{"compound": "Ti5Rh6Ge(121)", "space_group": "P2/m, #10", "method": "r2SCAN meta-GGA", "electron work function [eV]": 4.32}
{"compound": "D022 TaPd3(111)", "space_group": "I4/mmm, #139", "method": "r2SCAN meta-GGA", "electron work function [eV]": 4.53}
{"compound": "HfTi2C3(010)", "space_group": "Immm, #71", "method": "r2SCAN meta-GGA", "electron work function [eV]": 4.41}
{"compound": "Nb5Pd4P4(301)", "space_group": "I4/m, #87", "method": "r2SCAN meta-GGA", "electron work function [eV]": 4.37}
{"compound": "Fe2Co", "space_group": "I4/mmm", "system": "(102) surface", "method": "r2SCAN meta-GGA", "electron work function [eV]": 4.46}
{"compound": "LaIn4", "space_group": "Imma", "system": "(121) surface", "method": "r2SCAN meta-GGA", "electron work function [eV]": 3.83}
{"compound": "Zr2NiAl3", "space_group": "R-3m", "system": "(02-21) surface", "method": "r2SCAN+rVV10", "electron work function [eV]": 4.01}
{"compound": "Pt2Cu13(113)", "space_group": "P-1, #2", "method": "r2SCAN meta-GGA", "electron work function [eV]": 4.93}
{"compound": "Nb5Si3B", "space_group": "P63/mcm", "system": "(11-22) surface", "method": "DFT (PBEsol)", "electron work function [eV]": 4.26}
{"compound": "Hf4N3", "space_group": "C2/m", "system": "(31-1) surface", "method": "r2SCAN meta-GGA", "electron work function [eV]": 2.83}
{"compound": "GaHf3N2(10-10)", "space_group": "P6_3/mmc, #194", "method": "DFT (PBEsol)", "electron work function [eV]": 3.42}
{"compound": "La3Cu2Si3(170)", "space_group": "Cmcm, #63", "method": "r2SCAN meta-GGA", "electron work function [eV]": 2.92}
{"compound": "BaSn3", "space_group": "P63/mmc", "system": "(30-31) surface", "method": "r2SCAN meta-GGA", "electron work function [eV]": 3.07}
{"compound": "Mg2IrCu3(01-15)", "space_group": "R-3m, #166", "method": "r2SCAN meta-GGA", "electron work function [eV]": 4.22}
{"compound": "SrCu7O12(100)", "space_group": "Im-3, #204", "method": "r2SCAN meta-GGA", "electron work function [eV]": 6.02}
{"compound": "Hf5O2(112)", "space_group": "C2/c, #15", "method": "r2SCAN+rVV10", "electron work function [eV]": 3.89}
{"compound": "NaAu2Al2", "space_group": "P4/nmm", "system": "(112) surface", "method": "r2SCAN meta-GGA", "electron work function [eV]": 4.04}
{"compound": "Sc6Ga2O(10-10)", "space_group": "P-3m1, #164", "method": "r2SCAN+rVV10", "electron work function [eV]": 3.91}
{"compound": "NaLi2In6(101)", "space_group": "Immm, #71", "method": "r2SCAN meta-GGA", "electron work function [eV]": 3.17}
{"compound": "NaCd(100)", "space_group": "Fd-3m, #227", "method": "r2SCAN meta-GGA", "electron work function [eV]": 2.80}
{"compound": "CuSbSe(011)", "space_group": "Pnma, #62", "method": "r2SCAN meta-GGA", "electron work function [eV]": 4.84}
{"compound": "Nb3Mo2Ru(113)", "space_group": "P4/mmm, #123", "method": "r2SCAN meta-GGA", "electron work function [eV]": 3.83}
{"compound": "V6O11(010)", "space_group": "P-1, #2", "method": "r2SCAN meta-GGA", "electron work function [eV]": 4.77}
{"compound": "LiMg2Ga(311)", "space_group": "Fm-3m, #225", "method": "r2SCAN meta-GGA", "electron work function [eV]": 2.95}
{"compound": "Ag5Cd3(001)", "space_group": "C2/m, #12", "method": "r2SCAN+rVV10", "electron work function [eV]": 4.20}
{"compound": "Rh2PtSn4(0001)", "space_group": "R-3m, #166", "method": "r2SCAN meta-GGA", "electron work function [eV]": 4.01}
{"compound": "Nb5Ge", "space_group": "Cmmm", "system": "(131) surface", "method": "r2SCAN meta-GGA", "electron work function [eV]": 4.45}
{"compound": "Zr5CuBi3(11-20)", "space_group": "P6_3/mcm, #193", "method": "r2SCAN+rVV10", "electron work function [eV]": 4.01}
{"compound": "ThHf4N6(130)", "space_group": "Cmcm, #63", "method": "r2SCAN meta-GGA", "electron work function [eV]": 1.85}
{"compound": "MoSi2-type Ti2Pd(103)", "method": "r2SCAN meta-GGA", "electron work function [eV]": 4.18}
{"compound": "Mn4Fe3Al2(2-12)", "space_group": "P-1, #2", "method": "r2SCAN meta-GGA", "electron work function [eV]": 4.38}
{"compound": "Zr6O2N(11-21)", "space_group": "P-31m, #162", "method": "r2SCAN meta-GGA", "electron work function [eV]": 3.52}